- gas-phase proton-transfer reaction SiH2I2 + CH3SH → SiHI2SCH3 + H2: ωB97M-V//ωB97X-D3(BJ) Eckart κ(T) for the highest transition state at T = 100 °C 5, Eckart κ(T) for the highest transition state at T = 200 °C 2.4, Eckart κ(T) for the highest transition state at T = 300 °C 1.8, Eckart κ(T) for the highest transition state at T = 400 °C 1.5